An Er vacancy in K4Er3ScO8 (R-3m) was studied in r²SCAN with HSE06 band edges, where its ZPL (e⁻ capture at q = -2) equals 3.41 eV, its reorganization energy for electron capture by the q = -2 defect equals 1.14 eV, its average phonon energy for electron capture in charge state -2 equals 42 meV, its lower bound on the electron–phonon coupling strength (Huang–Rhys S) for electron capture at defect charge -2 equals 26.9, its classical barrier height Eb for radiationless electron capture at defect charge -2 equals 1.13 eV and its peak emission energy Eem for electron capture at charge -2 (if radiative) equals 2.27 eV.